{"formula": "ScPtP (100) surface", "sg": "Pnma", "case": "terminated by Sc over Pt", "xc": "r2SCAN meta-GGA", "direction-averaged surface stress (tensile positive) [N/m]": -0.5}
{"formula": "Dy₂Cu(SO₄)₂(TeO₃)₂ (011) surface", "sg": "P1̄", "case": "terminated by a half layer of O over a half layer of S₂O₂, O, a half layer of O and Dy", "xc": "r2SCAN meta-GGA", "remark": "4f levels left out", "direction-averaged surface stress (tensile positive) [N/m]": 0.5}
{"formula": "La4AsS3", "sg": "I4/mmm", "case": "(101) surface, ending in half a plane of LaS over LaS and LaAs", "xc": "r2SCAN+rVV10", "direction-averaged surface stress (tensile positive) [N/m]": 0.8}
{"formula": "NiIrCuGa", "sg": "F-43m", "case": "(100) surface, ending in half a plane of CuGa over NiIr", "xc": "r2SCAN meta-GGA", "direction-averaged surface stress (tensile positive) [N/m]": 3.5}
{"formula": "BiTe₂Br₄ (011̄) surface", "sg": "P1̄", "case": "terminated by 2 Br over TeBr₂", "xc": "r2SCAN+rVV10", "direction-averaged surface stress (tensile positive) [N/m]": 0.2}
{"formula": "Heusler Co₂TiSn (111) surface", "case": "terminated by a half layer of Ti over Co", "xc": "r2SCAN meta-GGA", "direction-averaged surface stress (tensile positive) [N/m]": 0.1}
{"formula": "BaLa₂FeS₅ (112) surface", "sg": "I4/mcm", "case": "terminated by a half layer of Fe₂S₂ over S", "xc": "r2SCAN meta-GGA", "direction-averaged surface stress (tensile positive) [N/m]": 0.2}
{"formula": "FeTaTe₃ (201̄) surface", "sg": "P2₁/m", "case": "terminated by Te over Ta, Te and Fe", "xc": "r2SCAN+rVV10", "direction-averaged surface stress (tensile positive) [N/m]": 0.3}
{"formula": "AgC₂N₃ (011) surface", "sg": "Pnma", "case": "terminated by CN₂ over AgC", "xc": "r2SCAN+rVV10", "direction-averaged surface stress (tensile positive) [N/m]": 0.1}
{"formula": "Zr5Sn3Se", "sg": "P63/mcm", "case": "(0001) surface, ending in half a plane of Zr2Se over Zr3Sn3", "xc": "r2SCAN meta-GGA", "direction-averaged surface stress (tensile positive) [N/m]": 0.9}
{"formula": "Sc5As4Se", "sg": "Immm", "case": "(001) surface, ending in half a plane of ScSe over As", "xc": "r2SCAN meta-GGA", "direction-averaged surface stress (tensile positive) [N/m]": 0.8}
{"formula": "Y₃HfN₄ (110) surface", "sg": "Cmmm", "case": "terminated by a half layer of Y over 2 N", "xc": "r2SCAN meta-GGA", "direction-averaged surface stress (tensile positive) [N/m]": 0.3}
{"formula": "SrSn₂Se₃ (101) surface", "sg": "Immm", "case": "terminated by a half layer of SrSe over SnSe", "xc": "r2SCAN+rVV10", "direction-averaged surface stress (tensile positive) [N/m]": 0.1}
{"formula": "Mo₂N (110) surface", "sg": "I4₁/amd", "case": "terminated by Mo₂N over Mo₂N", "xc": "r2SCAN meta-GGA", "direction-averaged surface stress (tensile positive) [N/m]": -0.4}
{"formula": "TaAgAu (101) surface", "sg": "P4/nmm", "case": "terminated by a half layer of Au over TaAg", "xc": "r2SCAN meta-GGA", "direction-averaged surface stress (tensile positive) [N/m]": 1.4}
{"formula": "LaOs₂Si₂ (101) surface", "sg": "I4/mmm", "case": "terminated by a half layer of La over Os", "xc": "r2SCAN meta-GGA", "direction-averaged surface stress (tensile positive) [N/m]": 1.5}
{"formula": "Y₂PdGa (001) surface", "sg": "P2₁/m", "case": "terminated by Y over Ga", "xc": "r2SCAN meta-GGA", "direction-averaged surface stress (tensile positive) [N/m]": 1.9}
{"formula": "ThCr2Si2-type BaNi₂As₂ (001) surface", "case": "terminated by a half layer of Ba over As", "xc": "r2SCAN meta-GGA", "direction-averaged surface stress (tensile positive) [N/m]": 0.7}
{"formula": "CrF₅ (010) surface", "sg": "Pbcm", "case": "terminated by 2 F over F and Cr", "xc": "r2SCAN+U+rVV10", "direction-averaged surface stress (tensile positive) [N/m]": 0.1}
{"formula": "LaAg₂F₆ (001) surface", "sg": "C2/m", "case": "terminated by Ag over F", "xc": "r2SCAN meta-GGA", "direction-averaged surface stress (tensile positive) [N/m]": -0.3}
{"formula": "CmSi₂ (001) surface", "sg": "I4₁/amd", "case": "terminated by Si over Cm", "xc": "r2SCAN meta-GGA", "direction-averaged surface stress (tensile positive) [N/m]": 0.0}
{"formula": "NaCr₃O₈ (001) surface", "sg": "C2/m", "case": "terminated by a half layer of Na over O", "xc": "r2SCAN+U", "direction-averaged surface stress (tensile positive) [N/m]": -0.1}
{"formula": "monoclinic PdSe₂ (110) surface", "case": "terminated by a half layer of Pd over Se", "xc": "r2SCAN meta-GGA", "direction-averaged surface stress (tensile positive) [N/m]": -0.6}
{"formula": "YRh3C", "sg": "Pm-3m", "case": "(110) surface, ending in half a plane of Rh over YRhC", "xc": "r2SCAN meta-GGA", "direction-averaged surface stress (tensile positive) [N/m]": 2.1}